{"formula": "Mg2NiAg", "sg": "P4/mmm", "case": "(110) surface, 6.5 Å film", "xc": "PBEsol", "work function [eV]": 4.00}
{"formula": "CaNbO7Si2", "sg": "#5", "xc": "r2SCAN", "lattice constant a [Å]": 6.797, "lattice constant b [Å]": 8.610, "lattice constant c [Å]": 4.631}
{"formula": "Nb2NiPt", "sg": "#123", "xc": "HSE06", "density of states within about 0.4 eV of the Fermi level [states/eV per atom]": 0.532}
{"formula": "PScSe", "sg": "#129", "case": "arsenic-on-phosphorus substitution, 6.25% As doping", "xc": "PBEsol", "lattice constant a [Å]": 3.563, "lattice constant c [Å]": 8.260, "change in volume per atom [%]": 0.300}
{"formula": "AlCoCu5", "sg": "#107", "case": "(100) surface, 3.9-Å-thick slab", "xc": "r2SCAN", "density of states within about 0.2 eV of the Fermi level [states/eV per atom]": 0.458, "spin polarisation near the Fermi level [%]": -27.58, "largest spin moment on one atom [μB]": 2.074}
{"formula": "Cl12Sc7", "sg": "#148", "case": "yttrium-on-scandium substitution (6-fold site), on 1 of 14 sublattice sites", "xc": "mBEEF", "remark": "doubtful: it includes the strain energy of another functional's geometry", "substitution energy [eV]": -0.42}
{"formula": "Ca3RhSn3", "sg": "#12", "case": "(110) surface, 8.4-Å-thick slab", "xc": "PBEsol", "surface energy [J/m2]": 0.90}
{"formula": "AuMnSe4", "sg": "#10", "case": "bromine-on-selenium substitution (next to 2 Au and 1 Mn), 25% Br doping", "xc": "MS0", "density of states within about 0.4 eV of the Fermi level [states/eV per atom]": 0.320, "spin polarisation near the Fermi level [%]": 0.93, "net spin moment of the cell [μB]": 1.832, "largest spin moment on one atom [μB]": 1.956}
{"formula": "PdPt6Sn", "sg": "#123", "case": "neutral tin antisite on the palladium site, 32-atom simulation cell, with respect to the elemental phases", "xc": "PBEsol", "remark": "doubtful", "formation energy [eV]": -1.16}
{"formula": "Cr3VW2", "sg": "#123", "case": "(110) surface, 6.3-Å-thick slab", "xc": "vdW-DF-cx", "remark": "doubtful: it includes the strain energy of another functional's geometry", "surface energy [J/m2]": 3.84}
{"formula": "B6ScV2", "sg": "#191", "case": "zirconium-on-vanadium substitution, on 1 of 12 sublattice sites", "xc": "PBEsol", "substitution energy [eV]": -0.29}
{"formula": "SrCa3Mg4", "sg": "P4/mmm", "xc": "PBEsol", "density of states within about 0.4 eV of the Fermi level [states/eV per atom]": 0.859, "shear modulus (Hill average) [GPa]": 14.55, "Young's modulus (Hill average) [GPa]": 36.53, "elastic constant C11 [GPa]": 52.52, "elastic constant C12 [GPa]": 2.29, "elastic constant C13 [GPa]": 20.02}
{"formula": "Al3MoTi4", "sg": "#139", "xc": "HSE06", "remark": "doubtful: the average over energy may be far from the value at the Fermi level itself, and can even change the other way", "density of states within about 0.4 eV of the Fermi level [states/eV per atom]": 0.585}
{"formula": "Ti2Ni2Ag", "sg": "P4/mbm", "case": "Nb substituting for Ti, 1 in 12", "xc": "PET-OMAD-S (machine-learned potential)", "substitution energy [eV]": 0.66}
{"formula": "Sc4IrCoNi2", "sg": "R-3m", "case": "(11-20) surface, 11.1 Å film", "xc": "HSE06", "work function [eV]": 3.82}
{"formula": "AlGa4N3P2", "sg": "#5", "case": "(100) surface, 7.7-Å-thick slab", "xc": "r2SCAN", "remark": "doubtful: the cells may differ in a second way, such as a distortion that only some of them made, so their differences needn't come from the stated change", "ionization energy [eV]": 5.64}
{"formula": "Ag7Al8Ni", "sg": "#221", "xc": "GAM", "formation energy [eV/atom]": 0.09}
{"formula": "Ir2MgTi2", "case": "(101)-oriented slab, roughly 11 angstroms thick, using the ordered phase's crystallographic axes, outermost iridium atoms replaced by rhodium", "xc": "LDA", "density of states within about 0.2 eV of the Fermi level [states/eV per atom]": 0.785}
{"formula": "B2 ErZn", "xc": "PBEsol", "net magnetic moment [μB/atom]": 1.19}
{"formula": "Fe4Ga4Y3", "sg": "#217", "case": "(001) surface, 3.6-Å-thick slab", "xc": "HSE06", "net magnetic moment [μB/atom]": 0.82}
{"formula": "BaCa4Mg", "sg": "P4/mmm", "case": "Sn substituting for Mg, 1 in 4", "xc": "r2SCAN", "substitution energy [eV]": -1.62}
{"formula": "Ge4Si7Sn3", "sg": "#8", "case": "neutral tin antisite on the silicon site (site 5 of 7), 42 atoms per supercell", "xc": "r2SCAN", "computed widest gap near the Fermi level [eV]": 0.421, "computed gap between filled and empty levels [eV]": 0.421}
{"formula": "ZrAuGe2", "sg": "C2/m", "case": "Ga substituting for Au, 1 in 8", "xc": "r2SCAN", "substitution energy [eV]": -0.63}
{"formula": "MgS2SeZn2", "sg": "#156", "case": "neutral missing magnesium atom (next to 4 S), 48-atom simulation cell, with respect to the elemental phases", "xc": "PBEsol", "formation energy [eV]": 5.57}
{"formula": "Hf2N4NbZr", "sg": "#119", "xc": "r2SCAN", "volume [Å³/atom]": 11.5}
{"formula": "Ti2Nb2CN3", "sg": "P4/mmm", "case": "(110) surface, 10.8 Å film", "xc": "r2SCAN", "surface energy [J/m2]": 1.40}
{"formula": "Au3Ba4", "sg": "#166", "case": "(10-11) surface, 9.4-Å-thick slab", "xc": "PET-OMat-S (machine-learned potential)", "surface energy [J/m2]": 0.28}
{"formula": "Ag2Co3Cu2", "sg": "#107", "xc": "PBEsol", "lowest optical phonon at the zone centre (negative if imaginary) [cm⁻¹]": 71.47}
{"formula": "Al3C3Y", "sg": "#194", "case": "tin-on-aluminum substitution (3-fold site), on 1 of 18 sublattice sites", "xc": "LAK", "remark": "doubtful: it includes the strain energy of another functional's geometry", "substitution energy [eV]": 3.15}
{"formula": "AsB4P2Sb", "sg": "#115", "case": "sulfur-on-arsenic substitution, on 1 of 8 sublattice sites", "xc": "TM", "remark": "doubtful: it includes the strain energy of another functional's geometry", "substitution energy [eV]": 0.96}
{"formula": "BiLiO6Sc2", "sg": "#146", "case": "neutral missing scandium atom (site 2 of 2), 40 atoms per supercell", "xc": "r2SCAN", "net spin moment of the cell [μB]": 3, "largest spin moment on one atom [μB]": 0.661}
{"formula": "ordered PtSe0.75S0.25", "sg": "#221", "xc": "PBEsol", "remark": "doubtful: the cell and its end members may not have kept one structure", "energy of mixing from PtS and PtSe in the Fm-3m structure [meV/atom]": 25.62}